| formula | space group | system | functional | remark | result |
|---|---|---|---|---|---|
| amorphous Si3N4 | - | reaction Si-N + HF → Si-F + H-N of one molecule with one Si-N bond, at one 1.63 Å bond picked for a low transition state, with the attacked Si bonded to 4 N, and the leaving N to 2 Si at an angle of 113° to the bond | PBE0-D3(BJ) on r²SCAN+rVV10 geometries | a learned potential made the glass | calculated supercell bandgap at the Γ point prior to insertion of the molecule 4.89 eV |
| Cl on O's site in amorphous In-Ga-Zn oxide (In:Ga:Zn = 1:1:2) | - | at an O site originally bonded to Zn at 1.93 Å, Zn at 2.01 Å, In at 2.08 Å, Zn at 2.11 Å, Fermi level at the conduction band minimum, against ½Cl2 and ½O2 | r2SCAN | a learned potential made the glass; not checked against measurements; one site in one model; in a larger cell the conduction band may take its electrons; the ion has left its site, so it's more like an interstitial near a neutral vacancy | E$_f$ (q = -1) 2.03 eV |
| gaseous HfH2F | - | name: fluorodihydridohafnium | B2GP-PLYP-D3(BJ)//ωB97X-D3(BJ) | not checked against measurements; a structure keeps a stray imaginary mode | IP_vert 7.97 eV; IP_ad 7.44 eV; vertical electron affinity 0.59 eV; electron affinity (adiabatic) 0.62 eV |
| perovskite SrTiO3 with 1 Zr for Ti in 4 formula units | - | (001) film at 0% biaxial strain, space group P1 | r²SCAN+rVV10 | not checked against measurements; for one orientation of the dopants | O contribution to the valence band maximum 0.98; relative contribution of Ti orbitals to the CB edge 0.91; relative contribution of O orbitals to the CB edge 0.07 |
| amorphous InGaZnO$_4$ generated with a cooling rate of 3 K/ps | - | Zn atom (bonded to 4 O; 2.72 Å from the defect) at an O vacancy holding one H (charge -1; as H on metal; the missing O was bonded to 1 In, 1 Ga and 2 Zn; nearest metals Ga at 1.2 Å, Ga at 1.7 Å, Ga at 2.8 Å, Zn at 3.0 Å and In at 3.3 Å) | r2SCAN | such values missed their lab check; a learned potential made the glass; it may ionize in a larger cell; metals trap two of the electrons, and in HSE06 such forms are almost never as stable as charge +1; the sign means little, as η is near 1 | ⁶⁷Zn NMR quadrupolar coupling parameter C_Q 19.5 MHz; electric field gradient asymmetry parameter 0.94 |
| CH3O adsorbed on Mo(110) precovered with 7.1 F per nm² | - | 1.12 nm² cell | r²SCAN+rVV10//rev-vdW-DF2 | the same calculation in rev-vdW-DF2 missed its lab check on clean surfaces | formation energy referenced to gas-phase CH$_4$, H$_2$O and H$_2$ -0.51 eV; weakening of adsorption relative to the clean surface (positive if weaker) 0.06 eV |
| TaN | P-6m2 | Mo on Ta's site, rich limits set by the pure elements or spontaneous vacancies, ignoring other compounds | RPBE on r²SCAN geometries | not checked against measurements | heat of solution of bulk molybdenum at the Ta-rich limit 1.38 eV; heat of solution of bulk molybdenum at the N-rich limit -0.51 eV |
| clean (-111)-oriented monoclinic HfO$_2$ surface | - | Si atom (bonded to N and 3 C) of intact adsorbed SiMe3(NMe2), adsorbate coverage of 0.76 per nm² | r²SCAN on r²SCAN+rVV10 geometries | - | Bader charge on Si in the ground state 2.84 e; Q$_{Bader}$ of Si (final state, incl. core-hole charge) 2.02 e; Bader electrons gained by the adsorbate upon core-hole creation (overestimates the charge transfer) 0.11 |
| amorphous SiO$_2$ with 4.1 OH/nm² | - | reaction MoCl5 → MoCl4* + Cl*, 1.45 nm² supercell, gas pressure 10 Pa | transition-state theory on HSE06-D3(BJ)//r²SCAN+rVV10 | r2SCAN+rVV10 missed its lab check on sticking probabilities; one patch of a glass that a learned potential made; the slab has a lower form; with estimated vibrations | log10[k(250 °C)/s⁻¹] for the adsorbed precursor state reacting -16.2 |
| w-AlN:Cr with Cr at 25% of cation sites | - | zero stress, one Al$_{36}$Cr$_{12}$N$_{48}$ special quasirandom structure (SQS) | r2SCAN | the same calculation in HSE06 missed its lab check; a structure has almost no gap, so the k-mesh may be too coarse | calculated band-gap energy (counting any defect levels) 0.01 eV |
| amorphous In-Ga-Zn oxide (In:Ga:Zn = 1:3:6) | - | H atom (neighbours Zn at 1.70 Å (which has 4 O), Zn at 1.70 Å (4 O); nearest O at 2.38 and 2.62 Å) at interstitial H (charge 0; as H on metal; nearest metals Zn at 1.7 Å, Zn at 1.7 Å, Zn at 2.6 Å, Zn at 3.3 Å and Ga at 3.4 Å) | HSE06 on r²SCAN geometries | a learned potential made the glass; the structure isn't a minimum in HSE06; this form is never the stable one in HSE06 | local s spin magnetization inside the PAW sphere 0.099 electrons |
| Li/Zr co-doped zinc-blende GaN (2.08% Li and 4.17% Zr, as fractions of cation sites) | - | zero stress, one Ga$_{45}$Zr$_2$LiN$_{48}$ special quasirandom structure (SQS) | r²SCAN+rVV10 | - | volume per cation 22.97 Å^3 |